First-principles data

PET-MAD-S 1.6 (machine-learned potential) gives tetragonal C2 N1 Ti2 V1 [I4mm] a bulk modulus of 250 GPa.
revPBE+D3(BJ) gives Se substituting for Bi (next to 2 Li and 9 Na) in Na3Li3Bi2 [P-6m2] (1 in 6) (remark: doubtful) a net spin moment of the cell of 0.000 μB and a largest spin moment on one atom of 0.000 μB.